DFT results

Task: estimate the WC result for Sn3GeO8 (space group #21) (remark: doubtful: it includes the strain energy of another functional's geometry).
Answer: energy of mixing from SnO2 and GeO2 in the I41/amd structure 30.72 meV/atom